crystal; space group; theory; result
LaPt2GeGa; Pmm2, no. 25; PET-MAD-S 1.6 (machine-learned potential); min. optical phonon freq. at Γ (imag. as negative) 41.32 cm^-1
ordered In0.5Ga0.5Se; P-6m2, no. 187; PBE0@PBE; calculated E_gap 1.8 eV